{"formula": "the reaction SiClCH2CHCH2* → CH2CHCH2* + SiCl* on Si-terminated NiSi2(111)", "xc": "optB88-vdW//rev-vdW-DF2", "remark": "not checked against measurements", "reaction energy with each species adsorbed separately [eV]": 0.43}
{"formula": "α-quartz SiO2", "case": "Mg_Si, charge -1, spin 1/2, about C1 symmetry, nucleus: Si with 4 O at 1.57 to 1.64 Å, 3.99 Å from the atom with the most spin", "xc": "HSE06 hybrid DFT", "remark": "HSE06, which gave the structure, may spread the hole too far; the isotropic part lacks core polarization", "isotropic part of the ²⁹Si hyperfine tensor [MHz]": 7.64, "anisotropic ²⁹Si hyperfine constant b (A∥ = a + 2b) [MHz]": -0.89}
{"formula": "magnesium oxide (MgO)", "sg": "No. 225", "case": "P_O, spin-polarized, total moment 1 μB at charge state 0 and 0 μB at charge state -1", "xc": "DD-r2SCAN", "offset ΔQ of the potential energy curve minima for charge states 0 and -1 [amu^½ Å]": 1.33, "largest atomic displacement between the 0 and -1 charge states [angstrom]": 0.08}
{"formula": "amorphous Si3N4 with 4.3 NH2 and 4.3 NH per nm²", "case": "reaction N-H* + Hf(MeCp)2Me2 → N-Hf(MeCp)Me2* + MeCpH (Hf(MeCp)2Me2 = dimethylbis(methylcyclopentadienyl)hafnium), 2.33 nm² cell", "xc": "HSE06-D3(BJ)//r2SCAN+rVV10", "remark": "r2SCAN+rVV10 missed its lab check on barriers; its edge-sharing tetrahedra may be unusually reactive; one patch of a glass that a learned potential made; the slab has a lower form", "activation barrier from the adsorbed state [eV]": 1.85, "E_TS relative to the separated reactants [eV]": 0.84}
{"formula": "O-O dimer formed by self-trapped holes (peroxide, defect charge +2) in a-Ga2O3", "case": "on atoms within a few Å of an O site of the highest valence state, which started with Ga bonds of 1.80, 1.87 and 2.13 Å, for E_C − E_F = 0, perfect film taken as zero", "xc": "r2SCAN meta-GGA", "remark": "a learned potential made the glass; not checked against measurements, and a related check on crystals missed; one site in one model", "energy required to form the defect in charge state +2 [eV]": 4.87}
{"formula": "gas-phase EI fragmentation GeFBr2 + e⁻ → [GeFBr]⁺ + Br + 2e⁻", "xc": "ωB97M-V//ωB97X-D3(BJ)", "remark": "not checked against measurements", "E_th (thermochemical, 0 K) [eV]": 11.55}
{"formula": "bare (100)-oriented TiN surface", "case": "ordered monolayer of the sulfonic acid C12H26O3S (R-SO3H → RSO3* + ½ H2, R = dodecyl), coverage 3.2 molecules nm⁻², 2 per surface cell", "xc": "BEEF-vdW on rev-vdW-DF2 geometries", "remark": "this kind of calculation missed its lab check; such changes were mostly too negative", "WF shift vs. uncoated substrate [eV]": 1.06}
{"formula": "amorphous phase of In-Ga-Zn-O with 1:4:1 cation stoichiometry", "case": "O atom (bonded to 4 Ga; 3.94 Å from the defect) at an O vacancy holding one H (charge -1; as H on metal; the missing O was bonded to 3 Ga; nearest metals Ga at 1.5 Å, Ga at 1.6 Å, Ga at 2.1 Å, Ga at 2.7 Å and Ga at 3.4 Å)", "xc": "r2SCAN meta-GGA", "remark": "such values missed their lab check; a learned potential made the glass; metals trap two of the electrons, and in HSE06 such forms are almost never as stable as charge +1", "oxygen-17 quadrupolar coupling C_Q [MHz]": 4.37, "quadrupolar asymmetry parameter η_Q": 0.59}
{"formula": "gaseous Rh(NMe2)3", "case": "name: tris(dimethylamido)rhodium", "xc": "ωB97M-V without VV10//ωB97X-D3(BJ)", "permanent dipole moment [D]": 0.00}
{"formula": "clean (0001)-oriented α-Al2O3 surface", "case": "F atom (bonded to C, and to Al of the surface) of intact adsorbed CF4, surface coverage 0.73 nm⁻²", "xc": "r2SCAN ΔSCF on r2SCAN+rVV10 geometries", "remark": "its lab check passed, but had no case like this", "F 1s core-level binding energy (CLBE, from the surface's pre-adsorption vacuum level, aligned to one measured peak) [eV]": 695.23}
{"formula": "HfN", "sg": "Fm-3m", "case": "Mo on Hf's site", "xc": "r2SCAN meta-GGA", "remark": "not checked against measurements", "heat of solution of molybdenum (references: bulk Mo and bulk Hf) [eV]": 2.71}
{"formula": "surface reaction CH3CHC* → CH2CHC* + H* on the Al-terminated γ-TiAl(110) surface", "xc": "rev-vdW-DF2", "breaking C-H bond distance at the TS [angstrom]": 1.79, "magnitude of the TS imaginary frequency with the slab atoms held fixed [1/cm]": 692, "net adsorbate charge at the transition state from Bader analysis [e]": -2.33, "ZPE correction to the forward barrier [eV]": -0.16}
{"formula": "niobium nitride (Nb2N)", "sg": "No. 162", "case": "Mo_i", "xc": "r2SCAN meta-GGA", "Mo Bader charge [e]": -0.96, "Mo site moment, m(Mo) [Bohr magnetons]": 0.0, "trace of the relaxation volume tensor [Å3]": 19.9, "closest Mo-Nb contact [angstrom]": 2.21}
{"formula": "amorphous InGaZnO4 of low density (4.75 g/cm³)", "case": "Ga atom (bonded to 4 O at 1.82 to 1.88 Å) (the higher in coupling of 2 such), defect-free, quenched sample 4", "xc": "r2SCAN meta-GGA", "remark": "such values missed their lab check; a learned potential made the glass; the sign means little, as η is near 1", "⁷¹Ga quadrupole coupling C_Q (eQV_zz/h) [MHz]": 16.1, "quadrupolar asymmetry parameter η_Q": 0.94}
{"formula": "m-HfO2", "case": "H_i-Al_Hf complex, charge -2, C1 symmetry, local vibrational mode: the 2nd highest of 3", "xc": "RPBE at r2SCAN's lattice", "harmonic vibrational frequency [1/cm]": 1302}
{"formula": "4H-SiC", "sg": "P63mc", "case": "Si on C's site next to a vacancy of C, 4H polytype, charge -1, spin 1/2, on the quasi-cubic site of C and the quasi-cubic site of C, about C1 symmetry", "xc": "DD-PBE0 on HSE06 geometries", "N↑ − N↓ summed over all C atoms [electrons]": 0.28, "N↑ − N↓ summed over all Si atoms [electrons]": 0.71}
{"formula": "gas-phase dissociation Rh(NH2)(chd)⁻ → Rh(chd) + NH2⁻", "case": "chd: 1,3-cyclohexadiene", "xc": "ωB97M-V//ωB97X-D3(BJ)", "remark": "not checked against measurements", "ΔE_diss(0 K) [eV]": 3.10}
{"formula": "Rh", "sg": "No. 225", "case": "cleavage fracture on (100) planes, bulk interplanar distance at the cut d = 1.90 Å", "xc": "r2SCAN+rVV10 on r2SCAN geometries", "remark": "not checked against measurements", "work of cleavage into two relaxed (1×1) surfaces [J m-2]": 6.10, "rigid W_sep (both faces together, unrelaxed) [J m-2]": 6.25, "ideal cleavage strength (rigid separation, estimated at the opening where the r2SCAN stress peaks) [GPa]": 39.0}
{"formula": "O site occupied by Cl in a stack of amorphous HfO2 between two Ti3AlC(001) contacts", "case": "1.9 Å from the terminating plane of the electrode at interface 1, local bonding 1 Al + 2 Hf, density per area 7.2×10¹³ cm⁻²", "xc": "r2SCAN meta-GGA", "remark": "one site in one model; includes a wider rearrangement of the stack; not checked against measurements", "defect formation energy at the electrode Fermi level, referenced to Cl2 and O2 molecules [eV]": 4.21}
{"formula": "Al-Sc compound Al3Sc", "sg": "No. 221", "case": "Ru substituting for Al at the (111) antiphase boundary, fault vector 1/2[1-10]", "xc": "RPBE on rescaled r2SCAN geometries (VASP)", "remark": "not checked against measurements", "segregation energy at the site closest to the fault plane (negative = bound) [eV]": 0.128, "segregation energy at the lowest-energy site near the fault (negative = bound) [eV]": -0.230}
{"formula": "wurtzite GaN(0001) capacitor with Ti(0001) electrodes under short-circuit boundary conditions", "case": "8 cation planes thick, hcp Ti strained to fit the film, single domain", "xc": "r2SCAN+rVV10", "remark": "not checked against measurements", "mean out-of-plane polar cation–anion off-centring in the bulk material [angstrom]": 0.64}
{"formula": "vacant O site near the junction of HfSiO4 with the (001) surface of Si", "case": "interface no. 2, lower (001) face of Si/amorphous HfSiO4, 5.7 Å from the interface into the HfSiO4, site coordinated by 2 Si", "xc": "HISS", "remark": "one site in one model; a metastable level in HSE06; not converged with the cell's size; a lower structure may be missing; the same calculation in HSE06 missed its lab check", "ε(+2/+1) − E_VBM, Si [eV]": 0.78}
{"formula": "wurtzite ZnO with Mg on 25% of the cation sites, with the dopants filling whole columns along c", "case": "stress-free, Zn36Mg12O48 cell, single domain", "xc": "r2SCAN+rVV10", "remark": "not checked against measurements", "piezoelectric stress constant e33 [C/m2]": 1.39, "piezoelectric stress constant e31 [C/m2]": -0.65, "piezoelectric stress constant e15 [C/m2]": -0.50, "e31,f piezoelectric coefficient of a substrate-clamped film [C/m2]": -1.41}
{"formula": "gaseous AuCl(PH3)", "case": "name: chloro(phosphine)gold", "xc": "ωB97M-V//ωB97X-D3(BJ)", "chlorine 3p content of the orbital vacated by vertical electron removal [%]": 83, "gold 5d content of the orbital vacated by vertical electron removal [%]": 14, "r_rms of the orbital vacated on vertical ionisation [angstrom]": 1.6}